First-principles data

| crystal | symmetry | system | method | remark | result |
|---|---|---|---|---|---|
| Ba2PbS3 | P-3m1 | - | r2SCAN meta-GGA | doubtful | hole mass (harmonic mean over directions) 0.559 m_e |
| AlPbO3 | P-31m | +0.5% uniaxial strain along [11-20] | HSE06 hybrid DFT | - | calculated smallest direct gap 1.421 eV; energy relative to the unstrained cell 0.205 meV/atom; uniaxial stress, positive in tension 0.896 GPa |
| Tl2CsI3 | P-3m1 | - | DFT (PBEsol) | - | volume 45.3 Å³/atom |
| SrCsF3 | R-3c | - | G0W0+BSE | - | binding energy of the lowest direct exciton 1.439 eV; refractive index at 589 nm with excitons 1.538 |
| CuNiTi4 | P4/mmm | - | r2SCAN meta-GGA | - | formation energy -0.21 eV/atom |
| NiGe2 | Fm-3m | - | r2SCAN meta-GGA | - | density of states within about 0.2 eV of the Fermi level 0.344 states/eV per atom; mean Fermi velocity 8.259 10⁵ m/s; Drude plasma energy (mean over directions) 6.548 eV; resistivity times mean free path, ρλ (mean over directions) 10.33 10⁻¹⁶ Ω m² |
| WTi2 | I4/mmm | +3% biaxial strain in the (001) plane, other dimensions held | HISS | - | calculated band gap 0.00 eV |
| Pb2HgSnSe4 | R-3m | - | AM05 | doubtful: it includes the strain energy of another functional's geometry | formation energy -0.49 eV/atom |